Calculated properties

Crystal; Space group; Case; Functional; Result; lab value
AlGaMgO4; R3m; hafnium replacing aluminum (Hf_Al), 1 in 4; DFT (PBE); "lattice constant a 3.120 angstrom; cell parameter along the c axis 29.64 angstrom; ⟨dNN⟩ (dopant site, 6-fold coordination) 2.136 angstrom; ΔV_atom/V_atom 11.89 %"; -
SnGeSi2O8; Cmmm; Sb substituting for Ge, 1 in 4; DFT (PBEsol); "lattice constant a 6.209 angstrom; unit cell dimension b 6.352 angstrom; cell parameter along the c axis 5.809 angstrom; ⟨dNN⟩ (dopant site, 6-fold coordination) 2.048 angstrom; ΔV_atom/V_atom 2.852 %"; -
BaPbTi2O6; P4mm; -; DFT (PBEsol); "lattice constant a 5.552 angstrom; cell parameter along the c axis 4.102 angstrom"; -
MoReS4; Cm; -; PBE+D3(BJ); "lattice constant a 12.15 angstrom; unit cell dimension b 3.119 angstrom; cell parameter along the c axis 5.461 angstrom; density 6.662 g/cm3; average nearest-neighbor distance 2.386 angstrom; conventional unit cell angle β 98.72 deg"; -
ScZnSi; P-6m2; Ti substituting for Sc, 8.33% Ti; DFT (PBE); "lattice constant a 4.180 angstrom; cell parameter along the c axis 3.240 angstrom; ⟨dNN⟩ (dopant site, 12-fold coordination) 2.878 angstrom; ΔV_atom/V_atom -1.339 %"; -
Zr5Al2C3; C2/m; nitrogen replacing carbon (N_C) (site 1 of 2), 1 in 9; DFT (PBEsol); "lattice constant a 5.707 angstrom; unit cell dimension b 3.294 angstrom; cell parameter along the c axis 17.20 angstrom; ⟨dNN⟩ (dopant site, 6-fold coordination) 2.287 angstrom; ΔV_atom/V_atom -0.712 %"; -
Cs2PtH6; Fm-3m; -; DFT (PBEsol); lattice constant a 8.850 angstrom; a = 8.95 Å
FeCoNi; Imm2; -; DFT (LDA); "lattice constant a 2.400 angstrom; unit cell dimension b 3.487 angstrom; cell parameter along the c axis 7.335 angstrom; density 9.385 g/cm3; average nearest-neighbor distance 2.400 angstrom; shortest interatomic distance 2.400 angstrom"; -